At the r²SCAN level, platinum digermanide in Pnnm, #58 (non-spin-polarized) shows an energy of formation of -0.3 eV/atom. According to r²SCAN, Ta5N3 in Cmc21 has an energy of formation of -1.1 eV/atom. At the r²SCAN level, CaRuSiSe₅ in P2₁2₁2₁, #19 shows an energy of formation of -0.8 eV/atom. At the r2SCANh level, ZnHfWO6 in Pbcn shows an energy of formation of -2.7 eV/atom. According to r²SCAN, V₂Mo₅N₈ in P6₃/mcm, #193 (non-spin-polarized) has an energy of formation of -0.8 eV/atom. According to r²SCAN, ScNi₂Al in Pnma, #62 has an energy of formation of -0.5 eV/atom. According to r²SCAN, Sc₆Ir₂B in P4/mmm, #123 has an energy of formation of -0.5 eV/atom. At the r2SCAN+rVV10 level, SnSi₂O₅ in P-1, #2 shows an energy of formation of -2.6 eV/atom. According to r²SCAN, Ge2TaO6 in R-3 has an energy of formation of -2.2 eV/atom. At the r²SCAN level, Ba₂OI₂ in Ibam, #72 shows an energy of formation of -2.5 eV/atom. At the r2SCAN+D4 level, dibismuth triselenide in C2/m, #12 shows an energy of formation of -0.4 eV/atom. When Bi2Se3 (R-3m) is measured, the formation enthalpy is -33.9 kcal/mol (298 K, vapour pressure). At the r2SCAN+U level, Na4FeOsW2O12 in P-1 shows an energy of formation of -2.0 eV/atom.